SiClI* → SiCl* + I* on the Mo/Si-terminated (110) surface of tetragonal MoSi2 by rev-vdW-DF2 (remark: not checked against measurements) → reaction energy with each species adsorbed separately -0.09 eV
interstitial O atom in the vicinity of the a-Al2O3/a-In3GaZn2O8 interface, 1.4 Å into amorphous Al2O3 from interface 2, bonded to 1 Al + 2 O at charge +2 and to 3 Al + 1 In at charge -2 by HISS (remark: one site in one model; includes a wider rearrangement of the stack; the same calculation in HSE06 missed its lab check) → ε(0/-2) − E_VBM, a-In3GaZn2O8 1.95 eV
amorphous BN (sp²-bonded) containing one interstitial Sc atom, mean over the most stable site of each cell by DD-PBE0 on r2SCAN geometries (remark: not checked against measurements; the glass is a bond-switching model; the guest binds to a flaw of the glass in some cells; an electronic state is unsure; charge or spin leaves the guest in some cells) → (2+/+) level relative to the valence band maximum 0.96 eV
a-In–Ga–Zn–O with cation ratio In:Ga:Zn = 5:1:3, O atom (bonded to 2 In and 2 Zn; 3.82 Å from the defect) at an O vacancy holding one H (charge -1; as H on metal; the missing O was bonded to 2 In and 2 Zn; nearest metals In at 1.7 Å, In at 2.0 Å, Zn at 2.3 Å, Zn at 2.9 Å and Ga at 3.6 Å) by r²SCAN (remark: not checked against measurements; a learned potential made the glass; it may ionize in a larger cell; metals trap two of the electrons, and in HSE06 such forms are almost never as stable as charge +1; without the cell's charged background, about 0.2 eV higher per unit of positive charge; with the core hole its sign may differ) → O 1s binding energy shift in the initial-state approximation, relative to the O mean in the pristine film -0.23 eV, initial-state ΔBE(O 1s) vs. the same atom without the defect 0.04 eV
diffusion of the Ti self-interstitial along the (011) twin boundary in C54 TiSi2, with a the shortest axis and c the longest by RPBE (remark: not checked against measurements) → ΔE_seg (reference: same defect in bulk TiSi2, negative = segregation favored) -1.38 eV
amorphous Zr2Al2O7, one N2 molecule, at one cell's bottleneck, centred 1.51 Å from the nearest atom of the undisturbed glass, closest contact N to O 2.17 Å by r2SCAN on r2SCAN+rVV10 geometries (remark: not checked against measurements; a learned potential made the glass; bonds of the glass change; for the intact gas, which may also react with the glass; the gas is partly an ion, which semilocal DFT favours; a lower path may be missing) → ETS − E_gas for permeation (TS: highest point of the easiest path through the glass, gas: free-gas reference state) 6.09 eV, diffusion barrier (highest point on the lowest-barrier path through the glass, relative to the lowest-energy site) 3.94 eV
ScAl (Pm-3m), dissolved Ta, rich limits set by the pure elements or spontaneous vacancies, ignoring other compounds by PBEsol on r2SCAN geometries (remark: the same calculation in r2SCAN missed its lab check) → equilibrium activation energy for diffusion by the Sc vacancy mechanism, relative to its most stable site (Sc-rich limit) 4.55 eV, Q (V_Sc mechanism, equilibrium, Al-rich, from the most stable site) 1.98 eV
monoclinic HfO2 (P21/c), Al on Hf's site next to interstitial Cu, charge +1, spin 1/2, about C1 symmetry, nucleus: O with 1 Al at 1.92 Å, 1 Cu at 1.95 Å and 2 Hf at 2.17 to 2.22 Å, 1.95 Å from the atom with the most spin by HSE → ¹⁷O principal hyperfine coupling constant (smallest in magnitude) -25.6 MHz, ¹⁷O A-tensor eigenvalue of intermediate magnitude -26.0 MHz, largest-magnitude principal value of the ¹⁷O hyperfine tensor -71.1 MHz, core-polarization contribution to the ¹⁷O isotropic hyperfine coupling constant 11.7 MHz
gaseous SnHCl3, name: trichlorohydridotin by binary-encounter-Bethe (BEB) theory on Hartree-Fock orbitals with an ωB97M-V threshold (remark: not checked against measurements) → electron-impact total ionization cross section (TICS) at 12 eV 0.0104 Å², electron-impact total ionization cross section (TICS) at 15 eV 1.18 Å²
homogeneous gas reaction in which ScH2Br and AlH3 swap ligands to yield ScH3 and AlH2Br by collision-limit rate theory on PBE0-D3(BJ)//ωB97X-D3(BJ) (remark: not checked against measurements; no saddle was found, and the real rate may be far lower; the pair may be trapped as a complex) → upper bound on log10(k∞/cm³ molecule⁻¹ s⁻¹) at 100 °C -19.4, upper bound on log10(k∞/cm³ molecule⁻¹ s⁻¹) at 200 °C -17.2, upper bound on log10(k∞/cm³ molecule⁻¹ s⁻¹) at 300 °C -15.8, upper bound on log10(k∞/cm³ molecule⁻¹ s⁻¹) at 400 °C -14.8
hexagonal boron nitride, complex of a substitutional aluminum impurity at the boron site and a boron-on-nitrogen antisite defect, at the measured lattice, charge +1, spin 1/2, about Cs symmetry, nucleus: N with 3 B at 1.45 to 1.47 Å, 2.41 Å from the atom with the most spin, mean of 2 alike by r2SCAN on HSE06 geometries (remark: in a test radical the isotropic part was over 25% off the all-electron value) → a_iso(¹⁴N) 2.91 MHz, ¹⁴N anisotropic hyperfine constant b (A∥ = a + 2b) 1.85 MHz
sphalerite-type ZnO with Li and In occupying 16.7% and 16.7% of the cation sublattice, respectively, unstressed, disorder represented by a single Zn32Li8In8O48 quasirandom cell by r2SCAN+rVV10 (remark: not checked against measurements) → a lattice parameter 4.581 Å
AlN (aluminum nitride) (P63mc), N-site As at a c-type TSD, screw dislocation, b = [0001], line parallel to b, lowest-energy core configuration found, 1 defect per 10.0 Å of dislocation length by r²SCAN (remark: not checked against measurements) → core-site defect level (+2/0) above bulk Ev 1.70 eV, ε(+2/+1) − E_VBM in the bulk 0.06 eV, ε(+1/0) − E_VBM in the bulk 0.73 eV
non-crystalline SiBCN with 8 atom % H (represented by Si28B24N54C8H10), reaction Si-N + HBr → Si-Br + H-N of one molecule with one Si-N bond, one reaction site chosen for its low-lying saddle point, scissile bond 1.78 Å, target Si with a first shell of 3 N and 1 C, leaving N shared by 3 Si at 107° and 119° to the scissile bond by PBE0-D3(BJ) on r2SCAN+rVV10 geometries (remark: the glass is a bond-switching model; this glass's gap and easiest reactions may be those of defects; the molecule splits at another bond first; the attacked bond doesn't fully break) → calculated band gap Eg of the simulation cell (Γ point, product) 4.52 eV
cubic boron arsenide (F-43m), interstitial hydrogen atom, spin-polarized, total moment 0 μB at charge state +1 and 1 μB at charge state 0 by DD-r2SCAN → (+/0) level relative to the valence band maximum 0.58 eV, (+/0) level's depth below the conduction band minimum 1.30 eV
C (carbon) (Fd-3m), vacant C lattice site, charge state +2 by r2SCAN + T-matrix (remark: not checked against measurements; a lower structure may have been missed; this charge state may not be the stable one) → lowest-lying phonon scattering resonance frequency, phase-shift derived, sharp or broad 19 THz